DFT results

[DD-r2SCANH] CsFeCl4 (cesium tetrachloroferrate(III)) (space group Pnma): computed maximum gap around the Fermi energy = 6.002 eV, computed energy gap between occupied and unoccupied states = 6.002 eV, highest spin moment of any atom = 4.181 Bohr magnetons